First-principles data

Calculations on Ga2SbTe2Se2 [Cm] with HSE06 (remark: doubtful: the cell and its end members may not have kept one structure) yield a Ga2SbSe4–Ga2SbTe4 mixing energy (I4/m endmembers as reference) of 8.164 meV atom⁻¹.